Calculated properties

compound; space group; case; theory; remark; result
GaAs; -; Ga_As-Ga_As associate, charge -1, spin 1/2, about C1 symmetry, nucleus: Ga with 4 Ga at 2.37 to 2.53 Å, part of the defect, 3.59 Å from the atom with the most spin; DD-PBE0 on HSE06 geometries; "sensitive to the k-mesh; rough, as it's sensitive to the k-mesh; the isotropic part lacks core polarization"; "⁶⁹Ga isotropic hyperfine coupling 0.51 MHz; anisotropic part (A∥ − a_iso)/2 of the ⁶⁹Ga hyperfine interaction 6.92 MHz"
o-HfO2; Pca2_1, orthorhombic; Mg_Hf-Mg_Hf associate, charge -1, spin 1/2, about C1 symmetry, nucleus: O with 1 O at 1.33 Å, 1 Mg at 2.06 Å and 1 Hf at 2.30 Å, with the most spin; r2SCAN on HSE06 geometries; "this charge is never the stable one; the electron may be partly the host's own; in a test radical the isotropic part was over 25% off the all-electron value"; "a_iso(¹⁷O) -62.9 MHz; uniaxial hyperfine constant b of the oxygen-17 nucleus (A∥ = a + 2b) -81.1 MHz"
clean Co(0001); -; "surface Co atom (bonded to H and 9 Co, and to N of the adsorbate; 0.2 Å above the adsorbate-free surface's top heavy atom) beside the adsorbed product of the step NMe2* → MeN=CH2* + H* (earlier: NMe2 is adsorbed alone), surface coverage 1.19 nm⁻²"; r2SCAN ΔSCF on r2SCAN+rVV10 geometries; "its lab check passed, but had no case like this; its calibration, in a metal, may not carry over; the product may have lower forms; about the mean of a spin-split line"; Co 2p3/2 binding energy (referenced to the Fermi level, calibrated to one measured line) 778.43 eV
Ti2AlC; P6_3/mmc, hexagonal; point defect Y_Ti; PBEsol on r2SCAN geometries; not checked against measurements; dissolution energy of Y with elemental bulk Y and Ti as reference states 1.91 eV
the gas-phase ion-pair formation e⁻ + Ir(NMe2)2 → Ir(NMe2)⁻ + NMe2⁺ (rearranged) + e⁻; -; -; CCSD(T)//ωB97X-D3(BJ); not checked against measurements; E_th (thermochemical, 0 K) 8.31 eV
(2×1)-reconstructed Ge(100) surface with each dimer capped by one SH and one H and all SH on the same side of the row; -; "band of the Mo-Cl stretch of Cl bonded to Mo (mixed with the skeletal bend at Mo bonded to Cl, two O and S; one mode per cell) at the reacting site after the step S-H* + MoO2Cl2 → S-MoO2Cl* + HCl, 1.3 nm² supercell"; r2SCAN+rVV10; "not checked against measurements; the product may have lower forms"; infrared intensity I_⊥ (per cell, field perpendicular to the surface plane) 0.0 km/mol
PtSSe (Se-Pt-S from the bottom) on ZrS2 bilayer as its top layer slides from the AbC AcB into the AbC BaC stacking; -; stacking sequence read from the bottom up, capital letters denote anions, lattice-matched by strain; HSE06-D3(BJ) on r2SCAN+rVV10 geometries; not checked against measurements; "change in electrostatic potential difference across the slab (vacuum above minus vacuum below) -96.7 mV; 2D switchable OOP polarization (half the absolute change in dipole moment per area) 0.428 pC/m"
GaP; -; Mg_Ga-N_P associate, charge -1, C3v symmetry, local vibrational mode: the highest of 3, 2-fold degenerate; HSE06 at r2SCAN's lattice; -; vibrational wavenumber in the harmonic approximation using a cell with 64 sites and a single k point 531 cm-1
N_O defect near the interface between amorphous Al2O3 and the amorphous InGaZn4O7 beneath it; -; interface 1, depth 0.0 Å into a-Al2O3, CN(Al) = 2, CN(Zn) = 2; HSE06; "one site in one model; not converged with the cell's size; this method missed its lab check"; "thermodynamic transition level ε(+1/-1) relative to the valence band maximum of amorphous InGaZn4O7 1.61 eV; E_C − E_t (+1/-1, a-InGaZn4O7) 0.86 eV; thermodynamic transition level ε(+1/-1) relative to the valence band maximum of amorphous Al2O3 1.46 eV; E_C − E_t (+1/-1, a-Al2O3) 3.98 eV"
V2N; P-31m, trigonal; C trapped at a vacancy of N, energetically preferred site on the N sublattice; r2SCAN+rVV10 on rescaled r2SCAN geometries; "not checked against measurements; the lowest interstitial has a host atom off its site, which may take a high barrier to reach; in the undisturbed crystal it would dissolve less, bind to vacancies more strongly and perhaps move faster"; "common logarithm of the vacancy content per matrix atom that puts half of the C in C–vacancy complexes at 100 °C -30.4; common logarithm of the vacancy content per matrix atom that puts half of the C in C–vacancy complexes at 400 °C -16.8; common logarithm of the vacancy content per matrix atom that puts half of the C in C–vacancy complexes at 800 °C -10.5"
bare alpha-Al2O3 (0001); -; "surface Al atom (bonded to 3 O, and to Br of the adsorbate; 0.4 Å above the adsorbate-free surface's top heavy atom; one of 3 alike) beside intact adsorbed TiBr4, surface coverage 0.73 nm⁻²"; PBEsol ΔSCF on r2SCAN+rVV10 geometries; "its lab check passed, but had no case like this; partly dissociated, with a bond stretched by over 18%"; XPS chemical shift of Al 2p3/2 from the substrate component 0.30 eV
monoclinic ZrO2; P2_1/c, monoclinic; Sc_Zr-Y_Zr associate, defect charge -1, electron spin 1/2, point symmetry ~C1; HSE06; this charge is never the stable one; "summed spin population Σρ(O) 1.03 electrons; summed spin population Σρ(Sc) -0.01 electrons; summed spin population Σρ(Y) -0.01 electrons; summed spin population Σρ(Zr) -0.02 electrons"